Simulation summary

Calculations on the (0001) face of V₂MgAg₂BaO₈ (space group No. 147) (outermost layer half a plane of Ba, subsurface O, from the bulk band edges) with HSE06 hybrid DFT yield an electron affinity of 1.51 eV.
With r2SCAN meta-GGA, we obtain for the (110) face of AlNi₂La₂ (space group No. 15) (outermost layer half a plane of La, subsurface Ni) a workfunction of 2.24 eV.
With r2SCAN+rVV10 with HSE06 band edges, we obtain for Si on Se's site in CaAg2SiSe4 (space group I222) (remark: further charges may be stable) a (−/2−) CTL above the VBM of 0.20 eV and a (−/2−) CTL below the CBM of 0.60 eV.
With r2SCAN with HSE06 band edges, we obtain for interstitial O in La3YO6 (space group Ia-3) (remark: further charges may be stable) a (0/2−) CTL above the VBM of 1.44 eV and a (0/2−) CTL below the CBM of 3.08 eV.
With r2SCAN meta-GGA, we obtain for the (110) surface of Ba2ZnGe2O7 (space group P-421m) (ending in GeO over 2 O, from the bulk band edges) an ionization energy of 6.84 eV.
Calculations on O vacancy in orthorhombic-I HfO2 (space group Pbca) (site 8c at 0.0 0.02 0.74) with r2SCAN with HSE06 band edges (remark: further charges may be stable) yield a ZPL energy for hole capture by the +1 charge state of 3.77 eV, a relaxation energy for hole capture in charge state +1 of 1.30 eV, a mean phonon energy ħω for hole capture at q = +1 of 49 meV, a lower bound on the electron–phonon coupling strength (Huang–Rhys S) for hole capture at defect charge +1 of 26.8, a crossing-point barrier for nonradiative multiphonon hole capture by the center in charge state +1 of 1.17 eV and an emission peak energy for radiative hole capture in charge state +1 of 2.47 eV.
Calculations on the Si_As defect in quartz-type BAsO₄ with r2SCAN with HSE06 band edges (remark: further charges may be stable) yield a (0/−) CTL above the VBM of 2.15 eV and a (0/−) CTL below the CBM of 4.42 eV.
Calculations on the (010) surface of SiO2 (space group C2/m) (ending in O over 2 Si, from the bulk band edges) with r2SCAN meta-GGA yield an ionization energy of 8.59 eV. In the lab, SiO2 (amorphous) shows an ionisation energy of 9.4 eV.
With r2SCAN with HSE06 band edges, we obtain for the Fe_Ga defect in Al₃GaN₄ (space group No. 8) a N_unpaired (q = +2) of 3, a N_unpaired (q = +1) of 4, a N_unpaired (q = 0) of 5 and a N_unpaired (q = -1) of 4.
Calculations on the (N_O–Sr_La) defect complex in hexagonal La₂O₃ (space group No. 164) with HSE06 hybrid DFT yield a net spin moment at charge +3 of 1 Bohr magnetons, a net spin moment at charge -1 of 1 Bohr magnetons and a net spin moment at charge -2 of 0 Bohr magnetons.
With r2SCAN meta-GGA, we obtain for the (001) surface of La3Co2Al3 (space group C2/m) (ending in Al over La and, on the other side, ending in La over Co) a mean specific surface energy of 1.00 J/m2 and a half the trace of the mean surface stress tensor (tensile positive) of 0.9 N/m.
Calculations on the (001) surface of SrAl2S4 (space group Fddd) (ending in half a plane of Sr over S, from the bulk band edges) with r2SCAN meta-GGA yield an ionization energy of 4.76 eV.
With r2SCAN meta-GGA, we obtain for the dilute Hf_Y defect in YB₄ (space group No. 127) (remark: with a chemical potential of -3.23 eV for the replaced atom) a solution energy referenced to the solute's elemental chemical potential of -1.59 eV.
With r2SCAN with HSE06 band edges, we obtain for the Se_Cl defect in matlockite-type NdOCl an emission linewidth at 300 K for electron capture by the 0 charge state of 0.53 eV.
With r2SCAN meta-GGA, we obtain for the (101) face of Zr₅Si₂Te (space group No. 140) (outermost layer Zr, subsurface Te and, on the other side, outermost layer Si, subsurface Zr) a mean specific surface energy of 1.95 J/m2 and a half the trace of the mean surface stress tensor (tensile positive) of 1.6 N/m.
With r2SCAN meta-GGA, we obtain for the (010) face of V₅Ti₃MgO₁₆ (space group No. 1) (outermost layer half a plane of O, subsurface O) a mean specific surface energy of 0.97 J/m2 and a half the trace of the mean surface stress tensor (tensile positive) of 0.8 N/m.